DFT results

Tl₂InTaS₅ (space group Pnma) by r2SCAN meta-GGA => volume 26 Å³ per atom
CuMgOF₂ (space group P2/m) by r2SCAN meta-GGA => energy of formation -2.6 eV per atom
BaIn₂BiSb (space group P2/m) by r2SCAN+rVV10 => shear modulus 20 GPa, Young's modulus 50 GPa
ScRhIr₅SnB (space group Imm2) by r2SCAN meta-GGA => shear modulus 129 GPa, Young's modulus 332 GPa
ZrWN₂ (space group C2/m), (201) face by r2SCAN meta-GGA => surface energy 1.9 J/m²
Sr₂SnI₃ (space group P3̄m1) by r2SCAN+rVV10 => volume 42 Å³ per atom
LiNbMoB₆ (space group P6₃/mmc) by r2SCAN meta-GGA => net moment 0.0 μB per atom
KSrMnRuO₆ (space group F4̄3m) by r2SCAN meta-GGA => bulk modulus 157 GPa